DFT results

| formula | case | theory | remark | result |
|---|---|---|---|---|
| β-Si₃N₄(0001) with surface densities of 6.0 nm⁻² for NH₂ and 6.0 nm⁻² for NH | band of the bend of NH bonded to two Si (the higher in wavenumber of 2 such; one mode per cell) at the reacting site before the step N-H* + SiMe3Cl → N-SiMe2Cl* + CH4, 1.5 nm² cell | r2SCAN+rVV10 | not checked against measurements | infrared band strength per cell for out-of-plane polarisation 9.2 km/mol |
| O at the Cu(111)/β-Si₃N₄(0001) coincidence interface | one solute atom per 0.50 nm², matched at 9:1 surface cells, rotated by 0°, Si3N4 strained by -0.3% and -0.3% | r²SCAN | not checked against measurements; an idealized interface, with no sites tried inside the Si3N4 | impurity segregation energy at the preferred site with respect to an interstitial position in bulk Cu (negative = exothermic) -2.95 eV |
| thermal ALD of Ir on Ir(111) using Ir(Me-amd)(CO)₂ and NH₃ | doses: 10 Pa for 2 s then 100 Pa for 10 s, with 5 s purges, Me-amd: N,N'-dimethylacetamidinate | a mean-field microkinetic model on rev-vdW-DF2 (worse than guessing on published processes) | this model missed its lab check; the model has no sink for the precursor's carbon, so any that stays limits growth; self-limited growth; growth that counts as self-limited may still rise with the dose | net Ir growth per cycle at 300 °C 23 atoms/nm² |
| SiCH3 adsorbate on Ni(111) | - | r2SCAN+rVV10//rev-vdW-DF2 | the same calculation in rev-vdW-DF2 missed its lab check | formation energy (gas-phase references: CH₄, SiH₄, H₂) -1.07 eV |
| Pca2_1 Hf₀.₅Zr₀.₅O₂:(Al,Si) with 6.25% Al and 3.12% Si on the cation sublattice and 1.56% charge-compensating V_O on the O sublattice | stress-free, one quasi-random Zr15Hf14Al2SiO63 cell | r2SCAN+rVV10 | the polar phase is strongly distorted | volume per cation 33.02 Å3; mean polar displacement of the anions from their fluorite sites 0.194 Å |
| a-Si:H with 10 at.% H (H₁₂Si₁₀₈ model) | one HCl molecule, at one cell's lowest site, centred 2.52 Å from the nearest atom of the undisturbed glass, closest contact H to Si 2.49 Å, at rest | r2SCAN+rVV10 | a learned potential made the glass; for the intact gas, which may also react with the glass | harmonic vibrational frequency of the guest's highest mode with the glass atoms frozen 2370 1/cm; 2nd highest guest harmonic frequency in the frozen-host approximation 430 1/cm; 3rd highest guest harmonic frequency in the frozen-host approximation 400 1/cm; rigid-host harmonic frequency ω of guest mode 4 (in descending order of frequency) 110 1/cm; rigid-host harmonic frequency ω of guest mode 5 (in descending order of frequency) 80 1/cm; rigid-host harmonic frequency ω of guest mode 6 (in descending order of frequency) 60 1/cm |
| gaseous MoCl4I | name: tetrachloroiodomolybdenum | ωB97M-V//ωB97X-D3(BJ) | - | change in anion energy upon geometry optimization from the neutral structure -0.44 eV |
| HNMe2 adsorbed on bare monoclinic ZrO2(-111) | coverage 0.75 per nm², intact | r2SCAN+rVV10 | - | surface distortion energy 0.18 eV; adsorbate deformation energy 0.03 eV; interaction energy of the strained adsorbate and surface in the distortion/interaction analysis -1.78 eV; nonlocal vdW term of the adsorption energy -0.31 eV |